Calculated properties

crystal; system; functional; remark; energy of an S = 1 state with respect to the S = 0 state [eV]
isolated slab with 5 metal-atom layers built from bulk P42/nmc HfO2 in the (101) orientation; top and bottom surfaces each with 1 additional O bonded as peroxide per 45 Å² in-plane cell, indices in the 3.6 × 3.6 × 5.2 Å basis; r²SCAN+rVV10; "not checked against measurements; rough"; 3.4
isolated slab with 8 metal-atom layers built from bulk P42/nmc Hf0.5Zr0.5O2 in the (112) orientation; indexed with a = 3.6 Å, b = 3.6 Å, c = 5.2 Å, alternating Hf/Zr planes, -1.5% in-plane biaxial strain, unpassivated; r²SCAN+rVV10; "not checked against measurements; rough"; 4.1